With HSE06, we obtain for cesium lanthanum double tungstate (P4/nnc) a formation enthalpy of -2.58 eV per atom.

With r2SCAN, we obtain for Hg₃TeI₄ (P1) a formation enthalpy of -0.34 eV per atom.

Calculations on FeSc₂O₅H (Cc) with r2SCAN yield a formation enthalpy of -2.71 eV per atom.

Calculations on Li4RuO4 (C2/m) with r2SCAN yield a formation enthalpy of -1.81 eV per atom.

With r2SCAN, we obtain for AlNiTa (Cmcm) a formation enthalpy of -0.49 eV per atom.

Calculations on Sr2CaBr6 (Pnma) with r2SCAN+rVV10 yield a formation enthalpy of -2.37 eV per atom.

Calculations on NpThF₉ (P422) with r2SCAN yield a formation enthalpy of -3.90 eV per atom.

Calculations on mercury titanate (R3c) with LDA yield a formation enthalpy of -2.19 eV per atom.

Calculations on Cs4K3NiO2(O2)3 (P-1) with r2SCAN+U yield a formation enthalpy of -1.17 eV per atom.

Calculations on orthorhombic GeS (Pnma) with r2SCAN yield a formation enthalpy of -0.26 eV per atom. Experimentally, GeS (Pnma) has a formation enthalpy of -69 kJ/mol, or -0.358 eV/atom (orthorhombic).

Calculations on BeTi₂Ge₂ (P4/mbm) with r2SCAN yield a formation enthalpy of -0.35 eV per atom.

Calculations on ZnIn2Se4 (I-4) with HSEsol yield a formation enthalpy of -0.72 eV per atom.

With r2SCAN+U, we obtain for NiSrBaPoO₆ (I4̄) a formation enthalpy of -1.98 eV per atom.

Calculations on Ba₂NaSb (Fm3̄m) with r2SCAN+rVV10 yield a formation enthalpy of -0.70 eV per atom.

With r2SCAN+rVV10, we obtain for Cs2TlWBr6 (Fm-3m) a formation enthalpy of -1.21 eV per atom.

With r2SCAN+rVV10, we obtain for Tl₂CaBa₄Sb (I4/mcm) a formation enthalpy of -0.70 eV per atom.

With r2SCAN, we obtain for lithium aluminum diselenide (Pna2₁) a formation enthalpy of -1.26 eV per atom.

Calculations on MnRh₂Si (Pnma) with r2SCAN yield a formation enthalpy of -0.67 eV per atom.

With r2SCAN+D3, we obtain for LiCl·6H₂O (Fmm2) a formation enthalpy of -1.15 eV per atom.

With r2SCAN+D4, we obtain for symclosene (P1) a formation enthalpy of -0.30 eV per atom.

Calculations on TiNiS₃ (R3̄) with r2SCAN yield a formation enthalpy of -1.03 eV per atom.

Calculations on NaB2F7 (Cmcm) with PBE yield a formation enthalpy of -2.90 eV per atom.

With r2SCAN, we obtain for Mn₄Ni₃Mg₅O₇ (P4/mmm) a formation enthalpy of -1.98 eV per atom.

Calculations on Cu₃Na₂KTe₃ (P4/nmm) with r2SCAN+rVV10 yield a formation enthalpy of -0.58 eV per atom.